First-principles data

monoclinic Sc4GeS3 [C2/m] | r2SCAN+rVV10 | Wulff-averaged surface energy 0.861 J/m^2 | flatness of the equilibrium crystal habit 1 | elongation of the equilibrium crystal habit 1.04 | Wadell sphericity of the Wulff polyhedron 0.81 | formation energy of a 5 nm nanoparticle -1.734 eV/atom